Calculated properties

Crystal; Space group; System; Functional; Remark; Imaginary part of the refractive index at 589 nm
Ag3CuS2; I4_1/a, #88; (001) plane strained biaxially by +1.6%, remaining dimensions unchanged; DFT (r2SCAN); doubtful; 0.471
V2Ga; Cmcm, #63; -; DFT-PBEsol; doubtful: two programs disagree under PBEsol; 3.740